NiSi2 (Fm-3m), Ga on Si's site, rich limits set by the pure elements or spontaneous vacancies, ignoring other compounds by r2SCAN (remark: not checked against measurements) → Ga impurity formation energy in the Ni-rich limit, referenced to bulk Ga -0.54 eV, Ga impurity formation energy in the Si-rich limit, referenced to bulk Ga -0.37 eV
clean (001)-oriented monoclinic HfO2 surface, surface Hf atom (bonded to 4 O, and to C and F of the adsorbate; 0.8 Å below the adsorbate-free surface's top heavy atom) beside intact adsorbed hexafluorobutadiene, coverage 0.95 per nm² by PBEsol ΔSCF on r2SCAN+rVV10 geometries (remark: its lab check passed, but had no case like this; the surface is metastable, as it has a lower form; at best metastable, as a reacted form is lower; a bond of the surface opens; less sure for a transition metal in a compound) → Hf 4f7/2 BE shift from the substrate signal -0.08 eV
(0001)-oriented β-Si3N4 with 6.0 NH2 and 6.0 NH surface species per nm², band of the skeletal bend at Si bonded to C, N and two O (mixed with the skeletal bend at C bonded to two C and Si; skeletal bend at CH bonded to two C; the 2nd highest in wavenumber of 3 such; one mode per cell) at the reacting site after the step N-H* + SiPh(OMe)3 → N-SiPh(OMe)2* + MeOH, 1.5 nm² cell by r2SCAN+rVV10 (remark: the product may have lower forms; less sure, as it couples to atoms that were held) → share of the assigned vibration in the band 38 %
O-covered Ir(111) (0.25 ML, fcc sites, 2×2), C atom (in C3H9AlN; bonded to 3 H and N; one of 3 alike) of reacted AlH3(NMe3) (split into C3H11AlN (on Ir and O) and H (on Ir)), coverage 0.98 per nm² by PBEsol ΔSCF on r2SCAN+rVV10 geometries (remark: not checked against measurements; other products may be lower; the hole is probably overscreened in this small cell) → core-level C 1s binding-energy shift (relative to C bonded to 3 H and N in gaseous AlH3(NMe3), after adding the adsorbate-free surface's work function) 0.50 eV
additional niobium atom in the amorphous TiB2 matrix, relaxed from the largest voids, mean over sites by RPBE on r2SCAN geometries (remark: not checked against measurements; a learned potential made the glass; the glass settled further at some sites; an estimate, as the glass settled further at some sites) → incorporation energy with respect to bulk Nb -1.05 eV
hydrogen interstitial defect in amorphous In-Ga-Mg oxide of metal composition In:Ga:Mg = 1:1:1, mean over O sites bonded to 1 In + 1 Ga + 1 Mg by r2SCAN (remark: a learned potential made the glass; not checked against measurements) → E − ⟨E⟩ over O sites at q = +1 -0.18 eV
ordered Ga0.875Al0.125As (No. 216), substitutional Pd on the Al site, an ordered alloy by r2SCAN with HSE06 band edges (remark: spin-orbit coupling matters here, and is left out; less sure for a partly filled d or f shell; a charge may not be stable; a lower state may be missing) → (2-/-) thermodynamic transition level above the valence band edge 1.20 eV, (2-/-) thermodynamic transition level below the conduction band edge 0.28 eV
trinickel silicide (No. 221), vacancy-mediated Nb diffusion, on Ni's site, paired with a vacancy of Ni by RPBE on r2SCAN geometries (remark: the same calculation in r2SCAN missed its lab check; an upper bound) → diffusion activation energy at constant vacancy concentration 0.54 eV